With rev-vdW-DF2, we obtain for the reaction H2* + Cl* → HCl* + H* on Si-terminated PtSi(011) (axes b < a < c) precovered with 6.3 Cl per nm² (slab area 1.58 × 10⁻¹⁴ cm² per cell) a H-H distance in the transition state (breaking bond) of 1.02 Å, a H-Cl distance in the transition state (forming bond) of 1.67 Å, a magnitude of the transition state's imaginary frequency (rigid slab) of 830 cm-1, a net Bader charge on the adsorbate in the transition state of -0.29 e and a zero-point correction to the forward barrier of 0.00 eV.

With rev-vdW-DF2, we obtain for the H2* + O* → OH* + H* step on the Al/Ru-terminated (110) facet of RuAl (remark: DFT didn't follow the whole path) a H-H distance in the transition state (breaking bond) of 1.11 Å, a H-O distance in the transition state (forming bond) of 1.28 Å, a magnitude of the transition state's imaginary frequency (rigid slab) of 1431 cm-1, a net Bader charge on the adsorbate in the transition state of -1.29 e and a zero-point correction to the forward barrier of -0.07 eV.